Computed values

formula & symmetry & theory & result \\
\hline
ScPdAg intermetallic & Cmcm & r²SCAN & interband contribution to ε_2 at 0.5 eV 56; interband contribution to ε_2 at 0.75 eV 45; interband contribution to ε_2 at 1 eV 22; interband contribution to ε_2 at 1.25 eV 21; interband contribution to ε_2 at 1.5 eV 18; interband contribution to ε_2 at 2 eV 15 \\
Pb2AsAt & R-3m & r2SCAN+rVV10 & Pb 6s orbital occupancy per atom 1.9; E_F-referenced center of mass of the occupied Pb 6s partial DOS -8.20 eV; Pb 6p orbital occupancy per atom 1.8; As 4s orbital occupancy per atom 1.6; E_F-referenced center of mass of the occupied As 4s partial DOS -10.68 eV; As 4p orbital occupancy per atom 3.7 \\